r2SCAN gives Nb12PtGe3 [Fm-3] a computed Eg of 0.00 eV.